At the r2SCAN+rVV10//rev-vdW-DF2 level, the reaction Ru(dmpd)2* → Ru(dmpd)* + dmpd* on Ru(0001) (dmpd: 2,4-dimethylpentadienyl) (remark: the same calculation in rev-vdW-DF2 missed its lab check; the path may rise further; only an estimate, as no saddle converged) shows an activation barrier from the adsorbed reactant of 0.32 eV and an energy of the transition state relative to the gas-phase reactant of -1.64 eV.
According to RPBE//rev-vdW-DF2, the surface reaction CHCHC_ads → CHC_ads + CH_ads on Ni2Al3(10-11), Al termination (remark: a much lower path may exist) has an activation barrier from the adsorbed reactant of 1.61 eV.
At the rev-vdW-DF2 level, the reaction Rh(EtCp)(cod)* → Rh(cyclo[CH2CH2CHCHCH2CHCHCH])(EtCp)* + H* on Rh(111) precovered with 5.7 CO per nm² (1.57 nm² cell, cod: 1,5-cyclooctadiene) (remark: this method missed its lab check on clean surfaces' barriers; the barrier may be too high, as the path starts above the reactants' lowest state) shows an activation barrier from the adsorbed reactant of 0.96 eV and an energy of the transition state less that on the clean surface, both relative to the gas of -0.72 eV.
According to rev-vdW-DF2, the O-transfer step from adsorbed IrO(CH2CHCHCH2) to the Ir(211) surface, IrO(CH2CHCHCH2)* → Ir(CH2CHCHCH2)* + O* (remark: this method missed its lab check) has an activation barrier from the adsorbed reactant of 0.56 eV.
At the RPBE//rev-vdW-DF2 level, the reaction AlH(CH3)2* → Al(CH3)2* + H* on Al-terminated RuAl(100) precovered with 1.9 PF3 per nm² (1.07 nm² cell) (remark: it may split as it lands) shows an activation barrier from the adsorbed reactant of 0.87 eV.
At the r2SCAN+rVV10//rev-vdW-DF2 level, the reaction Ni(CH3C(O)CHC(CH2)O)* → Ni* + CH3C(O)CHC(CH2)O* on Ni/Si-terminated NiSi(010) (axes b < a < c) (remark: the same calculation in rev-vdW-DF2 missed its lab check) shows an activation barrier from the adsorbed reactant of 0.30 eV.
At the rev-vdW-DF2 level, the reaction Co(iPr-dad)2* → Co(iPr-dad)* + iPr-dad* on Co/Si-terminated CoSi(100) precovered with 20.5 Co per nm² (1.56 nm² cell, iPr-dad: 1,4-diisopropyl-1,4-diazabutadiene) (remark: this method missed its lab check on clean surfaces' barriers; the barrier may be far too high, as the path may not begin at the reactant's lowest pose; the surface itself rearranges; DFT didn't follow the whole path) shows an activation barrier from the adsorbed reactant of 3.01 eV and an energy of the transition state relative to the gas-phase reactant of -1.56 eV.
At the RPBE//rev-vdW-DF2 level, the reaction CHCHCC* → C2H2* + C2* on Co/Si-terminated CoSi2(110) shows an activation barrier from the adsorbed reactant of 1.23 eV.
At the rev-vdW-DF2 level, the reaction TiBr4* → TiBr3* + Br* on Al-terminated γ-TiAl(110) precovered with 8.8 CH3 per nm² (1.37 nm² cell) (remark: this method missed its lab check on clean surfaces' barriers; the surface itself rearranges; the layer rearranges into a lower form than its reference; counts from the reactant's rearranged layer; the top may be too high, as its layer is in a higher form than the reactant's; the search may have missed a lower arrangement of the layer; may include a further rebuilding of the surface; the layer is metastable; only an estimate, as no saddle converged) shows an activation barrier from the adsorbed reactant of 0.98 eV.
At the rev-vdW-DF2 level, (CH3)3CN* release from Mo((CH3)3CN)2(N(CH3)2)2* to form Mo((CH3)3CN)(N(CH3)2)2* on Mo(321) bearing a coadsorbed B layer of 16.2 atoms per nm² (1.67 nm² cell) (remark: this method missed its lab check on clean surfaces' barriers; an adsorbed state may be short-lived; the barrier may be far too high, as the path may not begin at the reactant's lowest pose; the surface itself rearranges; only an estimate, as no saddle converged) shows an activation barrier from the adsorbed reactant of 0.75 eV.
According to RPBE//rev-vdW-DF2, the surface dissociation step Hf(NH3)I4* + * → Hf(NH2)I4* + H* on Hf/N-terminated HfN(100) (remark: a much lower path may exist) has an activation barrier from the adsorbed reactant of 1.72 eV.
According to RPBE//rev-vdW-DF2, the reaction C2H4* → 2 CH2* on Al/Cu-terminated η2-CuAl(001) (axes b < c < a) (remark: a much lower path may exist) has an activation barrier from the adsorbed reactant of 2.37 eV and an energy of the transition state relative to the gas-phase reactant of 1.56 eV.
According to rev-vdW-DF2, splitting of chemisorbed CH2OH into adsorbed CHOH and a hydrogen adatom on Al-terminated NiAl(100) (remark: this method missed its lab check) has an activation barrier from the adsorbed reactant of 1.50 eV.
According to RPBE//rev-vdW-DF2, splitting of adsorbed cyclo[CH(SiI3)CHCHCHCH] into adsorbed Cp and adsorbed SiI3 on the Si-terminated (110) facet of Mo5Si3 (remark: the barrier may be far too high, as the path may not begin at the reactant's lowest pose; DFT didn't follow the whole path) has an activation barrier from the adsorbed reactant of 0.76 eV and an energy of the transition state relative to the gas-phase reactant of 0.53 eV.
According to optB88-vdW//rev-vdW-DF2, the CH3CH2CH2C* → CH3CH2CHC* + H* step on the (101) face of Al/Cu-terminated θ-CuAl2 (remark: the same calculation in rev-vdW-DF2 missed its lab check) has an activation barrier from the adsorbed reactant of 1.00 eV.
According to rev-vdW-DF2, SiH3SiHSiH3* dissociation into SiH3SiH* + SiH3* on the silicon-terminated (210) surface of TiSi (b < c < a setting) (remark: this method missed its lab check; an adsorbate has partly split) has an activation barrier from the adsorbed reactant of 0.47 eV.
According to r2SCAN+rVV10//rev-vdW-DF2, C–SiCl2 bond scission in cyclo[C(CH3)(SiCl2)CHCHCHCH]* giving (MeCp)* + SiCl2* on Si-terminated HfSi(210) (lattice axes b < c < a) (remark: the same calculation in rev-vdW-DF2 missed its lab check) has an activation barrier from the adsorbed reactant of 0.59 eV.
At the RPBE//rev-vdW-DF2 level, the reaction SiHCl3* → SiCl3* + H* on Si-terminated MnP-type RhSi(011) (axes b < a < c) precovered with 3.8 CH2CHCH2 per nm² (1.58 nm² cell) (remark: the layer has a lower arrangement that the search missed; the layer rearranges into a higher form than its reference, and a lower one may exist; further bonds break past the saddle) shows an activation barrier from the adsorbed reactant of 0.54 eV.
At the optB88-vdW//rev-vdW-DF2 level, the reaction TiCpCl3* → Ti(cyclo[CCHCHCHCH])Cl3* + H* on Al-terminated Al3Ti(110) precovered with 5.0 C2H5 per nm² (1.4 nm² cell) (remark: the same calculation in rev-vdW-DF2 missed its lab check on clean surfaces' barriers; the layer rearranges into a higher form than its reference, and a lower one may exist) shows an activation barrier from the adsorbed reactant of 2.44 eV and an energy of the transition state relative to the gas-phase reactant of 1.78 eV.
At the r2SCAN+rVV10//rev-vdW-DF2 level, the reaction SiH3Cl* → SiH2Cl* + H* on Si-terminated tetragonal MoSi2(112) precovered with 5.6 I per nm² (1.24 nm² cell) (remark: the same calculation in rev-vdW-DF2 missed its lab check on clean surfaces' barriers; the surface itself rearranges; the layer rearranges into a higher form than its reference, and a lower one may exist; the search may have missed a lower arrangement of the layer) shows an activation barrier from the adsorbed reactant of 1.15 eV and an energy of the transition state relative to the gas-phase reactant of 0.93 eV.
According to rev-vdW-DF2, the reaction TiBr4* → TiBr3* + Br* on Si-terminated C54-TiSi2(111) precovered with 8.8 CH3 per nm² (1.36 nm² cell) (remark: this method missed its lab check on clean surfaces' barriers; the surface itself rearranges; the layer rearranges into a higher form than its reference, and a lower one may exist; may include a further rebuilding of the surface) has an activation barrier from the adsorbed reactant of 1.50 eV and an energy of the transition state relative to the gas-phase reactant of 0.98 eV.
At the RPBE//rev-vdW-DF2 level, the reaction CH2C(O)CCHCHC* → CHC(O)CCHCHC* + H* on Pt(111) shows an activation barrier from the adsorbed reactant of 0.62 eV.